Computed values

- MoBr2Cl [Fddd], bands: r2scan: constrained RPA (on r²SCAN's bands without spin) U_cRPA (frontier d bands) 3.0 eV, cRPA Hund's coupling J for the frontier d bands 0.31 eV, U/W (cRPA, frontier d bands) 2.57, ion-to-ion electron-transfer cost over the orbitals' spread due to hopping 2.90
- barium nickel tantalate [P-3m1]: constrained RPA (on PBEsol's bands without spin) U_cRPA (frontier d bands) 3.3 eV, cRPA Hund's coupling J for the frontier d bands 0.54 eV, U/W (cRPA, frontier d bands) 10.23, ion-to-ion electron-transfer cost over the orbitals' spread due to hopping 12.55
- MoF3 [R-3c], bands: r2scan: constrained RPA (on r²SCAN's bands without spin) U_cRPA (frontier d bands) 5.1 eV, cRPA Hund's coupling J for the frontier d bands 0.40 eV, U/W (cRPA, frontier d bands) 3.68, ion-to-ion electron-transfer cost over the orbitals' spread due to hopping 4.54
- perovskite potassium nickel trifluoride, bands: r2scan: constrained RPA (on r²SCAN's bands without spin) U_cRPA (frontier d bands) 8.8 eV, cRPA Hund's coupling J for the frontier d bands 0.79 eV, U/W (cRPA, frontier d bands) 4.52, ion-to-ion electron-transfer cost over the orbitals' spread due to hopping 4.27
- elpasolite K₂NaFeF₆: constrained RPA (on PBEsol's bands without spin) U_cRPA (frontier d bands) 6.5 eV, cRPA Hund's coupling J for the frontier d bands 0.53 eV, U/W (cRPA, frontier d bands) 3.99, ion-to-ion electron-transfer cost over the orbitals' spread due to hopping 31.25
- CoF₂·2H₂O [Imm2]: constrained RPA (on PBEsol's bands without spin) U_cRPA (frontier d bands) 7.3 eV, cRPA Hund's coupling J for the frontier d bands 0.62 eV, U/W (cRPA, frontier d bands) 3.28, ion-to-ion electron-transfer cost over the orbitals' spread due to hopping 9.03
- β-titanium tribromide, bands: r2scan: constrained RPA (on r²SCAN's bands without spin) U_cRPA (frontier d bands) 3.8 eV, cRPA Hund's coupling J for the frontier d bands 0.37 eV, U/W (cRPA, frontier d bands) 1.08, ion-to-ion electron-transfer cost over the orbitals' spread due to hopping 1.42
- NaCuF3 [Pnma], bands: r2scan: constrained RPA (on r²SCAN's bands without spin) U_cRPA (frontier d bands) 6.3 eV, cRPA Hund's coupling J for the frontier d bands 0.64 eV, U/W (cRPA, frontier d bands) 3.85, ion-to-ion electron-transfer cost over the orbitals' spread due to hopping 3.85
- MoNBr₂ [Ama2]: constrained RPA (on PBEsol's bands without spin) U_cRPA (frontier d bands) 2.3 eV, cRPA Hund's coupling J for the frontier d bands 0.22 eV, U/W (cRPA, frontier d bands) 0.45, ion-to-ion electron-transfer cost over the orbitals' spread due to hopping 4.48
- copper hydroxyfluoride [P2₁]: constrained RPA (on PBEsol's bands without spin) U_cRPA (frontier d bands) 1.8 eV, U/W (cRPA, frontier d bands) 1.24, ion-to-ion electron-transfer cost over the orbitals' spread due to hopping 1.47
- copper(II) fluoride [I4₁/amd]: constrained RPA (on PBEsol's bands without spin) U_cRPA (frontier d bands) 8.4 eV, cRPA Hund's coupling J for the frontier d bands 0.62 eV, U/W (cRPA, frontier d bands) 2.73, ion-to-ion electron-transfer cost over the orbitals' spread due to hopping 3.57
- NiICl [I4/m]: constrained RPA (on PBEsol's bands without spin) U_cRPA (frontier d bands) 1.7 eV, cRPA Hund's coupling J for the frontier d bands 0.29 eV, U/W (cRPA, frontier d bands) 1.44, ion-to-ion electron-transfer cost over the orbitals' spread due to hopping 1.57
- Ra₂MnNbO₆ [I4/mmm]: constrained RPA (on PBEsol's bands without spin) U_cRPA (frontier d bands) 2.5 eV, cRPA Hund's coupling J for the frontier d bands 0.37 eV, U/W (cRPA, frontier d bands) 1.61, ion-to-ion electron-transfer cost over the orbitals' spread due to hopping 4.62
- CuBrCl [Cm]: constrained RPA (on PBEsol's bands without spin) U_cRPA (frontier d bands) 2.5 eV, U/W (cRPA, frontier d bands) 2.75, ion-to-ion electron-transfer cost over the orbitals' spread due to hopping 2.75
- Cs₂V₄O₉ [I-42d], bands: r2scan: constrained RPA (on r²SCAN's bands without spin) U_cRPA (frontier d bands) 3.2 eV, U/W (cRPA, frontier d bands) 3.24
- TiIBr₂ [Cmcm], bands: r2scan: constrained RPA (on r²SCAN's bands without spin) U_cRPA (frontier d bands) 2.7 eV, cRPA Hund's coupling J for the frontier d bands 0.37 eV, U/W (cRPA, frontier d bands) 2.68, ion-to-ion electron-transfer cost over the orbitals' spread due to hopping 2.06
- copper(II) hexafluorozirconate [I4/m]: constrained RPA (on PBEsol's bands without spin) U_cRPA (frontier d bands) 6.8 eV, cRPA Hund's coupling J for the frontier d bands 0.67 eV, U/W (cRPA, frontier d bands) 11.60, ion-to-ion electron-transfer cost over the orbitals' spread due to hopping 9.68
- CsCuF₃ [C2/c], bands: r2scan: constrained RPA (on r²SCAN's bands without spin) U_cRPA (frontier d bands) 6.2 eV, U/W (cRPA, frontier d bands) 34.03, ion-to-ion electron-transfer cost over the orbitals' spread due to hopping 42.62
- K2AgF4 [P21/c], bands: r2scan: constrained RPA (on r²SCAN's bands without spin) U_cRPA (frontier d bands) 2.9 eV, U/W (cRPA, frontier d bands) 5.52, ion-to-ion electron-transfer cost over the orbitals' spread due to hopping 5.63
- Cu(OH)Cl [P21/c], bands: r2scan: constrained RPA (on r²SCAN's bands without spin) U_cRPA (frontier d bands) 3.7 eV, cRPA Hund's coupling J for the frontier d bands 0.42 eV, U/W (cRPA, frontier d bands) 2.59, ion-to-ion electron-transfer cost over the orbitals' spread due to hopping 3.20
- MgTiSCl₃ [Pc], bands: r2scan: constrained RPA (on r²SCAN's bands without spin) U_cRPA (frontier d bands) 3.1 eV, cRPA Hund's coupling J for the frontier d bands 0.34 eV, U/W (cRPA, frontier d bands) 2.54, ion-to-ion electron-transfer cost over the orbitals' spread due to hopping 1.43
- SrCrTeO₆ [C2], bands: r2scan: constrained RPA (on r²SCAN's bands without spin) U_cRPA (frontier d bands) 3.8 eV, cRPA Hund's coupling J for the frontier d bands 0.41 eV, U/W (cRPA, frontier d bands) 3.97, ion-to-ion electron-transfer cost over the orbitals' spread due to hopping 6.48
- vanadium oxydibromide [Imm2], bands: r2scan: constrained RPA (on r²SCAN's bands without spin) U_cRPA (frontier d bands) 2.8 eV, U/W (cRPA, frontier d bands) 4.04, ion-to-ion electron-transfer cost over the orbitals' spread due to hopping 3.17
- LaPdO₃ [R-3]: constrained RPA (on PBEsol's bands without spin) U_cRPA (frontier d bands) 1.9 eV, cRPA Hund's coupling J for the frontier d bands 0.26 eV, U/W (cRPA, frontier d bands) 1.50, ion-to-ion electron-transfer cost over the orbitals' spread due to hopping 0.73